DFT results

Cd2 H1 Rh1 [P4/mmm] was studied in DFT-r2SCAN, where its shear modulus equals 31 GPa and its Young's modulus equals 82 GPa.

Within r²SCAN+rVV10, Cs1 Hf1 Na1 Te3 [C2/c] is found to have a shear modulus of 9 GPa and a Young's modulus of 23 GPa.

Within DFT-r2SCAN, Au1 Ge1 Lu1 [F-43m] (nonmagnetic calculation) is found to have a shear modulus of 40 GPa and a Young's modulus of 105 GPa.

Within r²SCAN+U, mariinskite (beryllium chromite) is found to have a shear modulus of 127.4 GPa and a Young's modulus of 321 GPa.

K1 O2 Sc1 [R-3m] was studied in DFT-r2SCAN, where its shear modulus equals 69 GPa and its Young's modulus equals 172 GPa.

Cu1 Ga1 Ti1 [P63/mmc] (nonmagnetic calculation) was studied in DFT-r2SCAN, where its shear modulus equals 77 GPa and its Young's modulus equals 194 GPa.

Within r²SCAN+U, CoO2 [Pnnm] is found to have a shear modulus of 152 GPa and a Young's modulus of 378 GPa.

Re1 Si2 Tb1 [Cmcm] was studied in DFT-PBE, where its shear modulus equals 53.8 GPa and its Young's modulus equals 142 GPa.

Within DFT-r2SCAN, ScRe [P4/nmm] (no spin) is found to have a shear modulus of 62 GPa and a Young's modulus of 156 GPa.

Within r²SCAN+U, rock-salt MnO [Fm-3m] is found to have a shear modulus of 68 GPa and a Young's modulus of 179 GPa. In experiments on it, the shear modulus is 66 GPa (cubic, polycrystal, 293 K, isotropic average from single-crystal data) and the Young's modulus is 173 GPa (cubic, 293 K, polycrystal average from single-crystal data).

Within DFT-r2SCAN, Rb2PbTa2O7 [I4/mmm] is found to have a shear modulus of 51.1 GPa and a Young's modulus of 130 GPa.

Cr2 H2 Zr1 [I-4] (nonmagnetic calculation) was studied in DFT-PBE, where its shear modulus equals 50 GPa and its Young's modulus equals 138 GPa.

Al5 Ni2 Zr1 [I4/mmm] was studied in DFT-r2SCAN, where its shear modulus equals 95 GPa and its Young's modulus equals 230 GPa.

Within DFT-r2SCAN, Au1 Be1 Lu1 [P63/mmc] is found to have a shear modulus of 31 GPa and a Young's modulus of 85 GPa.

Within DFT-r2SCAN, Au2 Ce1 Gd2 [Pbam] is found to have a shear modulus of 18 GPa and a Young's modulus of 49 GPa.

Al2 Ni5 Zn1 [Pmm2] was studied in DFT-r2SCAN, where its shear modulus equals 58 GPa and its Young's modulus equals 158 GPa.